Calculated properties

1. hexagonal EuZnSi (europium zinc silicide) [P6_3/mmc]: hybrid DFT (HSE06) B (HSE06) 51 GPa, modulus of rigidity from HSE06 43 GPa, HSE06 Young's modulus 100 GPa
2. orthorhombic Hf3Zr2Ni2 intermetallic [Cmmm], (061) face, non-spin-polarized: DFT (r2SCAN) surface formation energy 1.78 J/m2